Simulation summary

Compound & Space group & System & Functional & Result \\
\hline
Na₂Pt & P6₃/mmc & (101̄0) face, 16.9 Å thick layer & PBEsol & ⟨d_NN⟩ 2.774 Å; extent of the slab's atomic coordinates along the surface normal 19.92 Å; min. internuclear distance 2.689 Å \\
MgZnO2 & P3m1 & (11-20) surface, 6.6 Å film & PBE & ⟨d_NN⟩ 1.926 Å; extent of the slab's atomic coordinates along the surface normal 4.988 Å; min. internuclear distance 1.887 Å \\
In (indium metal) & I4/mmm & (001) face, 4.3 Å thick layer & PBEsol & ⟨d_NN⟩ 3.193 Å; extent of the slab's atomic coordinates along the surface normal 2.067 Å \\
CdTe (cadmium(II) telluride) & - & thin film exposing the (110) face, thickness ≈ 14 Å, S substituted for the outermost Te & PBEsol & ⟨d_NN⟩ 2.649 Å; out-of-plane distance between the outermost atoms 10.99 Å; nearest-neighbour distance from a substitution site to the rest of the slab 2.502 Å \\
AlGa₅N₆ & P31m & (101̄0) face, 9.5 Å thick layer & PBEsol & ⟨d_NN⟩ 1.884 Å; extent of the slab's atomic coordinates along the surface normal 7.993 Å; min. internuclear distance 1.831 Å \\
Ca4CTeI2 & C2/m & (010) surface, 4.2 Å film & PBE & ⟨d_NN⟩ 2.618 Å; extent of the slab's atomic coordinates along the surface normal 3.100 Å; min. internuclear distance 2.287 Å \\
Al (aluminium) & Fm3̄m & (001) face, 6.0 Å thick layer & PBEsol & ⟨d_NN⟩ 2.838 Å; extent of the slab's atomic coordinates along the surface normal 4.160 Å; min. internuclear distance 2.838 Å \\
orthorhombic iridium monosilicide & - & (001) face, 9.4 Å thick layer & PBEsol & ⟨d_NN⟩ 2.384 Å; extent of the slab's atomic coordinates along the surface normal 8.236 Å; min. internuclear distance 2.373 Å \\